DFT results

Within r2SCAN+rVV10 with HSE06 band edges, a P6$_3$/mmc CuS(0001) contact to Pm$\bar{3}$m SrTiO$_3$(100) (remark: this method failed a lab check: a barrier's change between two metals on one substrate) is found to have an electron barrier of 0.228 eV and a hole barrier of 3.11 eV. Within r2SCAN+rVV10 with HSE06 band edges, a Fm$\bar{3}$m Al(110) contact to F$\bar{4}$3m GaAs(111)A, coincidence cell 4 (remark: this method failed a lab check: a barrier's change between two metals on one substrate) is found to have an electron barrier of 0.802 eV and a hole barrier of 0.504 eV. In the lab, Al on GaAs shows a Schottky barrier for electrons of 0.83 eV ((100) face, 300 K, n-type, CE surface, C-V) and a Schottky barrier for holes of 0.63 eV (300 K, p-type, vacuum-cleaved surface, capacitance-voltage). Within r2SCAN+rVV10 with HSE06 band edges, Fm-3m Pt(110) on I41/a SrAu2O4(110) (remark: this method failed a lab check: a barrier's change between two metals on one substrate) is found to have an electron barrier of 1.39 eV and a hole barrier of 1.74 eV. a Pd(110) contact to monolayer Sb$_2$Te$_3$ was studied in r2SCAN+rVV10 with HSE06 band edges (remark: the sheet didn't stay whole; this method failed a lab check: a barrier's change between two contacts, against spectra), where its electron barrier equals 0.206 eV and its hole barrier equals 0.528 eV. Within r2SCAN+rVV10 with HSE06 band edges, a Fm$\bar{3}$m Au(111) contact to C2/m MnPS$_3$(001), coincidence cell 2 (remark: this method failed a lab check: a barrier's change between two metals on one substrate) is found to have an electron barrier of 0.774 eV and a hole barrier of 2.21 eV. Within r2SCAN+rVV10 with HSE06 band edges, Mo(110) on top of Y$_2$Si$_2$O$_7$(110) is found to have an electron barrier of 1.95 eV. R-3m Sb(0001) on P21/c LaTaO4(001) was studied in r2SCAN+rVV10 with HSE06 band edges (remark: this method failed a lab check: a barrier's change between two metals on one substrate), where its electron barrier equals 2.14 eV and its hole barrier equals 2.86 eV. Within r2SCAN+rVV10 with HSE06 band edges, Pnma CoB(210) on I-42d CaGeN2(001) (remark: this method failed a lab check: a barrier's change between two metals on one substrate) is found to have an electron barrier of 2.34 eV and a hole barrier of 1.67 eV. Within r2SCAN+rVV10 with HSE06 band edges, a P6$_3$/mmc Ti(0001) contact to Ibam SiS$_2$(100), coincidence cell 3 (remark: this method failed a lab check: a barrier's change between two metals on one substrate) is found to have an electron barrier of 1.90 eV and a hole barrier of 1.98 eV. Within r2SCAN+rVV10 with HSE06 band edges, a Fm$\bar{3}$m Au(100) contact to Immm K$_2$PtS$_2$(011), coincidence cell 2 (remark: this method failed a lab check: a barrier's change between two metals on one substrate) is found to have an electron barrier of 1.20 eV and a hole barrier of 1.20 eV. a Pm$\bar{3}$m LaZn(110) contact to C2/m Zn$_2$V$_2$O$_7$(110) was studied in r2SCAN+rVV10 with HSE06 band edges (remark: this method failed a lab check: a barrier's change between two metals on one substrate), where its electron barrier equals 0.313 eV and its hole barrier equals 3.14 eV. Within r2SCAN+rVV10 with HSE06 band edges, P21/c MoO2(010) on P4/nmm LaSF(001) (remark: this method failed a lab check: a barrier's change between two metals on one substrate) is found to have an electron barrier of 0.222 eV and a hole barrier of 2.13 eV. Within r2SCAN+rVV10 with HSE06 band edges, Fm-3m HfN(100) on I4/mmm Rb2HgO2(001), fit 2 (remark: this method failed a lab check: a barrier's change between two metals on one substrate) is found to have an electron barrier of 0.764 eV and a hole barrier of 2.63 eV. Within r2SCAN with hybrid band edges, NbTaO$_5$ on 4H-SiC (remark: a learned potential made the glass; this method failed a lab check: barrier for electrons) is found to have an electron barrier of 0.0540 eV. a Pnnm PtGe$_2$(110) contact to I4/mmm Sr$_2$TiO$_4$(001) was studied in r2SCAN+rVV10 with HSE06 band edges (remark: this method failed a lab check: a barrier's change between two metals on one substrate), where its electron barrier equals 0.237 eV and its hole barrier equals 3.30 eV. Within r2SCAN+rVV10 with HSE06 band edges, a Fm$\bar{3}$m Pt(100) contact to P$\bar{3}$m1 Hf$_2$N$_2$S(01$\bar{1}$1), coincidence cell 3 (remark: this method failed a lab check: a barrier's change between two metals on one substrate) is found to have an electron barrier of 0.761 eV and a hole barrier of 0.989 eV. Within r2SCAN+rVV10 with HSE06 band edges, a Fm$\bar{3}$m Th(111) contact to I$\bar{4}$2d MgGeAs$_2$(100) (remark: this method failed a lab check: a barrier's change between two metals on one substrate) is found to have an electron barrier of 0.615 eV and a hole barrier of 0.898 eV. P42/nmc Nb4O5(201) on P-3m1 MgAl2C2(0001) was studied in r2SCAN+rVV10 with HSE06 band edges (remark: this method failed a lab check: a barrier's change between two metals on one substrate), where its electron barrier equals 1.53 eV and its hole barrier equals 0.992 eV. a Cmcm FeAl$_6$(111) contact to R$\bar{3}$c AlF$_3$(01$\bar{1}$2) was studied in r2SCAN+rVV10 with HSE06 band edges (remark: this method failed a lab check: a barrier's change between two metals on one substrate), where its electron barrier equals 2.52 eV and its hole barrier equals 8.23 eV. Within r2SCAN+rVV10 with HSE06 band edges, a Cmcm V$_2$B$_3$(010) contact to I4/mcm Ba$_3$TiS$_5$(001) (remark: this method failed a lab check: a barrier's change between two metals on one substrate) is found to have an electron barrier of 0.243 eV and a hole barrier of 1.96 eV. a P6$_3$/mmc C(0001) contact to R3c BaB$_2$O$_4$(11$\bar{2}$0) was studied in r2SCAN+rVV10 with HSE06 band edges (remark: this method failed a lab check: a barrier's change between two metals on one substrate), where its electron barrier equals 4.34 eV and its hole barrier equals 2.38 eV. Within r2SCAN+rVV10 with HSE06 band edges, a Pm$\bar{3}$m NiAl(110) contact to I$\bar{4}$2d AgAlS$_2$(103), coincidence cell 2 (remark: this method failed a lab check: a barrier's change between two metals on one substrate) is found to have an electron barrier of 1.53 eV and a hole barrier of 1.66 eV. Within r2SCAN+rVV10 with HSE06 band edges, P-6m2 WC(10-10) on Fdd2 PdF4(010) (remark: this method failed a lab check: a barrier's change between two metals on one substrate) is found to have an electron barrier of 0.976 eV and a hole barrier of 1.98 eV. Within r2SCAN+rVV10 with HSE06 band edges, Ti(0001) on top of Hf-terminated SrHfO$_3$(010) is found to have an electron barrier of 1.64 eV. a Fm$\bar{3}$m LaBi(100) contact to P$\bar{4}$m2 AlGaAs$_2$(112) [zincblende (110)] was studied in r2SCAN+rVV10 with HSE06 band edges (remark: this method failed a lab check: a barrier's change between two metals on one substrate), where its electron barrier equals 0.908 eV and its hole barrier equals 0.842 eV. Within r2SCAN+rVV10 with HSE06 band edges, a Fm$\bar{3}$m PtSn$_2$(110) contact to F$\bar{4}$3m ZnS(110) (remark: this method failed a lab check: a barrier's change between two metals on one substrate) is found to have an electron barrier of 1.81 eV and a hole barrier of 1.60 eV. Within r2SCAN+rVV10 with HSE06 band edges, a Pm$\bar{3}$m ScPd$_3$(111) contact to R$\bar{3}$ ZnPtF$_6$(01$\bar{1}$2) (remark: this method failed a lab check: a barrier's change between two metals on one substrate) is found to have an electron barrier of 0.608 eV and a hole barrier of 3.66 eV. Al on BeTe(110) was studied in r2SCAN with HSE06 band edges (remark: this method failed a lab check: a barrier's change between two contacts on one III–V crystal; this method failed a lab check: a barrier's change between two nitrides or other such compounds on Si or Ge), where its electron barrier equals 1.22 eV and its hole barrier equals 1.19 eV. Within r2SCAN+rVV10 with HSE06 band edges, a Pm$\bar{3}$m BaMoO$_3$(111) contact to P6$_3$/mmc MoSe$_2$(0001) (remark: this method failed a lab check: a barrier's change between two metals on one substrate) is found to have an electron barrier of 0.344 eV and a hole barrier of 1.06 eV. I4/m Ti4O5(101) on Fd-3m Si(111) was studied in r2SCAN+rVV10 with HSE06 band edges (remark: this method failed a lab check: a barrier's change between two metals on one substrate), where its electron barrier equals 0.368 eV and its hole barrier equals 0.747 eV. Within r2SCAN+rVV10 with HSE06 band edges, I4/mmm WSi2(001) on Ia-3 Lu2O3(100) (remark: this method failed a lab check: a barrier's change between two metals on one substrate) is found to have an electron barrier of 2.12 eV and a hole barrier of 3.60 eV. Within r2SCAN+rVV10 with HSE06 band edges, Rh(001) on TiO2-ended SrTiO3(001) (cubic perovskite structure) is found to have an electron barrier of 0.784 eV.